First-principles data

compound, symmetry, case, theory, remark, surface energy [J/m²]
tetragonal YZnSn2(100) surface, "P4/nmm, #129", 6.5-Å-thick slab, OFR2, doubtful: it includes the strain energy of another functional's geometry, 1.02
tetragonal CaNi4Ge6(001) surface, "I-42m, #121", 8.7-Å-thick slab, r2SCAN+SOC, doubtful: it includes the strain energy of another functional's geometry, 0.68
monoclinic Ir8Ni3(100) surface, "C2/m, #12", 8.1-Å-thick slab, MS0, doubtful: it includes the strain energy of another functional's geometry, 3.44
orthorhombic HfSbTe(100) surface, "Immm, #71", 3.8-Å-thick slab, AM05, doubtful: it includes the strain energy of another functional's geometry, 0.92
orthorhombic MgPd2As(001) surface, "Cmcm, #63", 7.2-Å-thick slab, r2SCAN, -, 1.35
Hf2Rh6C, Fm-3m, "(111) surface, 18.3 Å film", PBEsol, -, 2.58
ScHf2NiCu2Al3, Amm2, "(010) surface, 16.7 Å film", PBEsol, -, 2.29
monoclinic TiPd2Au4(100) surface, "C2/m, #12", 4.5-Å-thick slab, mBEEF, doubtful: it includes the strain energy of another functional's geometry, 1.26
tetragonal Ca5Ag4Zn(110) surface, "P4/mmm, #123", 5.2-Å-thick slab, r2SCAN, -, 0.65
tetragonal Hf2ZrC3(110) surface, "I4/mmm, #139", 6.9-Å-thick slab, r2SCAN, -, 1.84
orthorhombic KNa2P(010) surface, "Pmmn, #59", 9.6-Å-thick slab, vdW-DF3-opt2, doubtful: it includes the strain energy of another functional's geometry, 0.37
cubic WMnFeAl(110) surface, "F-43m, #216", 6.2-Å-thick slab, SOGGA, doubtful: it includes the strain energy of another functional's geometry, 3.22